Mg$_2$ScPN$_4$ (space group Pmn2$_1$, No. 31) by r²SCAN => largest shear thickness coupling k2 19.7 %, largest clamped film e31f 2.04 C/m², largest harvesting figure 31.7 GPa